The C_O–Cl_O complex in beta-Ga2O3 (space group C2/m) (charge +1, on the O site with 3 Ga at 1.84 to 1.94 Å, atom: Cl with 3 Ga at 2.27 to 2.42 Å and 5 O at 2.84 to 2.92 Å, part of the defect) was studied in r2SCAN ΔSCF (remark: such values missed their lab check, which had only other elements), where its core-level Cl 2p binding-energy shift (relative to Cl on O's site at charge +1) equals -0.11 eV, its initial-state part of the Cl 2p shift (relative to Cl on O's site at charge +1) equals -0.08 eV and its final-state (screening) part of the Cl 2p shift (relative to Cl on O's site at charge +1) equals -0.03 eV. Within HSE06 ΔSCF on r2SCAN geometries, Cl on Se's site next to P on Se's site in 2H-WSe2 (space group P63/mmc) (2H polytype, at the measured lattice, charge 0, atom: Cl with 3 W at 2.47 Å, part of the defect) (remark: such values missed their lab check, which had only other elements) is found to have a core-level Cl 2p binding-energy shift (relative to Cl on Se's site at charge +1) of -0.48 eV. Within PBEsol ΔSCF on r2SCAN geometries, the C_Si–Cl_i complex in Si (charge +1, atom: Cl with 3 Si at 2.13 to 2.76 Å, part of the defect) (remark: such values missed their lab check, which had only other elements; one k-point can split like atoms by about 0.3 eV) is found to have a core-level Cl 2p binding-energy shift (relative to interstitial Cl at charge +1) of 0.07 eV. Within r2SCAN ΔSCF, the Cl_C–N_C complex in 4H-SiC (4H polytype, charge 0, on the C site with 4 Si at 1.88 to 1.90 Å, atom: Cl with 4 Si at 2.18 to 2.69 Å and 1 N at 2.80 Å, part of the defect) (remark: such values missed their lab check, which had only other elements) is found to have a core-level Cl 2p binding-energy shift (relative to Cl on C's site at charge +3) of -2.12 eV, an initial-state part of the Cl 2p shift (relative to Cl on C's site at charge +3) of -2.26 eV and a final-state (screening) part of the Cl 2p shift (relative to Cl on C's site at charge +3) of 0.14 eV.